DFT results

## Ni4CuAgTe8 in F-43m, #216
LAK results
remark: doubtful: it includes the strain energy of another functional's geometry
mixing energy relative to Ni$_{2}$AgTe$_{4}$ and Ni$_{2}$CuTe$_{4}$ in the Fd$\bar{3}$m structure: 6.787 meV per atom